Computed values

According to r2SCAN+rVV10, WF₆ adsorbed on Cl-terminated Ge(100)-(2×1) with one Cl per dimer atom (intact molecule, surface coverage 0.78 nm^-2) (remark: not checked against measurements) has a binding energy to the surface (negative if bound) of -0.30 eV.